Computed values

We ran HSE06 on r2SCAN+rVV10 geometries on Gd:Hf0.75Zr0.25O2 in the antipolar Pbca phase, 6.25 cation% Gd, with compensating V_O on 1.56% of O sites (no applied stress, one SQS realization with cell contents Hf23Zr7Gd2O63) (remark: not checked against measurements; 4f levels left out) and found that its calculated electronic band gap (counting any defect levels) is 5.4 eV.

We ran DFT (LDA) on polar orthorhombic (Pca21) Hf0.25Zr0.75O2 with La on 12.5% of the cation sites and compensating vacancies on 3.12% of the O sites (zero stress, single Zr21Hf7La4O62 SQS, single domain, axis 1 ∥ long axis, axis 3 ∥ P (fluorite reference)) (remark: not checked against measurements; the polar phase is strongly distorted) and found that its elastic stiffness C11 is 335 GPa, its elastic stiffness C22 is 391 GPa, its elastic stiffness C33 is 377 GPa, its elastic stiffness C23 is 149 GPa, its elastic stiffness C13 is 125 GPa and its elastic stiffness C12 is 139 GPa.

We ran PBEsol on HSE06 geometries on the P-H pair (P_Si–H_i) in hafnon (HfO4Si) (charge -1, spin 1/2, about C1 symmetry, nucleus: O with 1 P at 1.70 Å and 2 Hf at 2.10 to 2.11 Å, 1.7 Å from the atom with the most spin) (remark: this charge is never the stable one) and found that its ¹⁷O A_iso is -24.4 MHz, its anisotropic ¹⁷O hyperfine coupling constant b (A∥ = a + 2b) is -9.15 MHz, its nuclear quadrupole coupling constant of ¹⁷O is -3.41 MHz and its spin-up minus spin-down electron count in the atom's Voronoi cell is 0.066 electrons.

We ran r2SCAN-D4//ωB97X-D3(BJ) on the gas-phase addition pathway from Nb((CH3)3CN)(N(CH3)2)3 + Si2H6 to Nb(SiH3NC(CH3)3)(N(CH3)2)3(SiH3) (remark: not checked against measurements) and found that its Δ_rH(298 K) is -2.1 kJ mol⁻¹.

When the P-vacancy pair (P_N–V_N) in GaN (spin-polarized, total moment 0 μB at charge state +3 and 1 μB at charge state +2) is calculated with DD-r2SCAN (remark: one charge is never the lowest (negative U)), the triple donor level (3+/2+) above E_v is 0.71 eV and the triple donor level (3+/2+) below E_c is 2.98 eV.

We ran r2SCAN+rVV10 on an orthorhombic (Pca2_1) HfO2(111) ferroelectric capacitor with Ru(0001) electrodes at zero bias (6 cation planes thick, hcp Ru strained to fit the film, abrupt single-domain model, polarization counted from cubic fluorite, with 1 O removed for each outermost cation at its top interface, polarized away from the top interface) (remark: the same calculation in HSE06 missed its lab check) and found that its n-type Schottky barrier with polarisation pointing away from the interface is 1.87 eV, its E_C − E_F at the interface that the polarisation points towards is 2.31 eV, its hole Schottky barrier height with polarization pointing away from the interface is 3.09 eV and its hole injection barrier at the electrode to which the polarization points is 2.65 eV.

We ran HSE06 on r2SCAN geometries on an O atom (bonded to 3 In; to 3 In and 1 Zn without the defect; 2.98 Å from the defect) at an O vacancy with one H 2.2 Å away (charge -1; as H on metal; the missing O was bonded to 2 In and 1 Zn; the metals nearest to the vacant site are In at 1.6 Å, In at 1.8 Å, Zn at 2.3 Å, In at 3.2 Å and In at 3.3 Å) in amorphous In-Zn-O with In:Zn = 1:1 (remark: such values missed their lab check; a learned potential made the glass; the structure isn't a minimum in HSE06; it may ionize in a larger cell; metals trap two of the electrons, and in HSE06 such forms are almost never as stable as charge +1) and found that its nuclear quadrupole coupling constant C_Q of ¹⁷O is 4.89 MHz.

We ran LAK ΔSCF on r2SCAN geometries on an O atom (neighbours Ga at 1.86 Å (which has 4 O), Ga at 1.91 Å (4 O), Ga at 1.94 Å (4 O); 2.72 Å from the defect) at an O vacancy with one H 3.0 Å away (charge -1; as H on metal; the missing O was bonded to 3 Ga; the metals nearest to the vacant site are Ga at 1.4 Å, Ga at 1.7 Å, Ga at 2.2 Å, Ga at 3.5 Å and Ga at 3.5 Å) in amorphous In-Ga-O with In:Ga = 1:5 (remark: not checked against measurements; a learned potential made the glass; metals trap two of the electrons, and in HSE06 such forms are almost never as stable as charge +1; includes a lasting rearrangement of the glass; without the cell's charged background, about 0.2 eV higher per unit of positive charge) and found that its O 1s core-level shift (CLS) from the mean O binding energy in the pristine film is 0.98 eV.